DFT results

Task: estimate the r2SCAN+rVV10 result for the reaction S-H* + InMe3 → S-InMe2* + CH4 (first ligand exchange) on Ge(100)-(2×1), with one SH and one H on each dimer, and every SH on the same side of the row (1.28 nm² cell).
Answer: d(In-S) of the new bond, product 2.51 angstrom